DFT results

C7H4BrNO (space group No. 4) by r2SCAN+D3(BJ) → computed bandgap energy 2.80 eV
ZnIn2GeO6 (space group No. 146), -1.6% uniaxial strain along [0001] by r²SCAN → mean atomic volume 11.1 Å^3/atom
Pu2Rh2In (space group No. 127) by HSE → density of states within about 0.2 eV of the Fermi energy 0.362 states/eV per atom, spin polarization ratio near the Fermi energy -2.56 %, highest spin magnetic moment among all atomic sites 4.679 Bohr magnetons
HfZn3AlGa2 (space group No. 12), C2/m order with 33% unlike pairs by PET-MAD-S 1.6 (machine-learned potential) → mean atomic volume 17.8 Å^3/atom
Sr4SnS5 (space group No. 87) by r²SCAN → mean atomic volume 27.1 Å^3/atom
CeIrAl4Ge2 (space group No. 123) by mBEEF → magnetization M 0.16 μB/atom
Pd2Ni3In2 (space group No. 12), +1.5% shear strain between [100] and [010] by HSEsol → density of states within about 0.2 eV of the Fermi energy 0.376 states/eV per atom, total energy per atom referenced to zero strain 0.592 meV/atom, shear stress τ 0.962 GPa
Zr3TiC2Sn2 (space group No. 156), +2.4% uniaxial strain along [11-20] by HSE → density of states within about 0.2 eV of the Fermi energy 0.321 states/eV per atom, total energy per atom referenced to zero strain 7.059 meV/atom, uniaxial stress (tension positive) 5.509 GPa
NaCuGa2Te4 (space group No. 121) by r²SCAN (remark: doubtful: the gap is so narrow that the bands may be inverted) → electron effective mass 0.07 m0
SnIn2Se2Te2 (space group No. 119) by r²SCAN → lattice parameter a 6.092 Å, unit-cell edge length c 11.03 Å, density 6.177 g cm⁻³, average nearest-neighbor distance 2.787 Å
As2O3 (arsenic(III) oxide) (space group No. 160), -3% uniaxial strain along [1-100] by r2SCANh → computed bandgap energy 4.48 eV; vs lab value: unstrained As2O3 (phase not stated): band gap = 4.0 eV (approximate value)
AlB2-type tungsten diboride by PET-OMat-S (machine-learned potential) → Voigt–Reuss–Hill shear modulus 112.8 GPa, isotropic Young's modulus in the Voigt–Reuss–Hill (VRH) scheme 296.5 GPa, C11 519.9 GPa, C12 130.4 GPa, C13 227.5 GPa, C33 267.0 GPa
TiHfCN (space group R3m) by LDA → density of states within about 0.2 eV of the Fermi energy 0.291 states/eV per atom, mean Fermi velocity ⟨v_F⟩ 6.770 10⁵ m/s
Ag2Ni (space group No. 164) by LDA → density of states within about 0.2 eV of the Fermi energy 0.713 states/eV per atom, mean Fermi velocity ⟨v_F⟩ 4.298 10⁵ m/s
C8H26Al2N4 (space group No. 2), at 4.5 GPa by evGW0@r2SCAN → computed bandgap energy 6.33 eV
Na2H16SO12 (space group P-1), +2.25% biaxial strain in the (001) plane, other dimensions held by rVV10 → electron effective mass 0.51 m0
Cs2ReF6 (cesium hexafluororhenate(IV)) (space group No. 164), +1.5% biaxial strain in the (0001) plane by GGA-PBEsol → mean atomic volume 18.9 Å^3/atom
CoNi2Cd (space group No. 123) by LDA → density of states within about 0.2 eV of the Fermi energy 1.003 states/eV per atom, mean Fermi velocity ⟨v_F⟩ 2.676 10⁵ m/s, spin polarization ratio near the Fermi energy -61.52 %, highest spin magnetic moment among all atomic sites 1.704 Bohr magnetons
Ti7CoCu8 (space group Pmm2) by MACE-MPA-0 (machine-learned potential) (remark: without LO-TO splitting) → highest Γ-point phonon frequency 292 cm^-1
Sr2WO4 (space group No. 139), +2% biaxial strain in the (100) plane by vdW-DF3-opt2 → density of states within about 0.2 eV of the Fermi energy 0.319 states/eV per atom, total energy per atom referenced to zero strain 6.987 meV/atom, average in-plane stress (tensile positive) 4.131 GPa
BaNiGe2 (space group No. 63) by LDA → mean atomic volume 20.5 Å^3/atom
BaPdS2 (space group Cmcm), -2% biaxial strain in the (001) plane by r²SCAN → mean atomic volume 25.1 Å^3/atom
Ba4TiRu3O12 (space group R-3m) by MACE-MPA-0 (machine-learned potential) (remark: without LO-TO splitting) → highest Γ-point phonon frequency 684 cm^-1
BaGeAs2O8 (space group No. 12), +0.8% biaxial strain in the (001) plane by PBEsol+D3 → computed direct gap E_g,dir 3.084 eV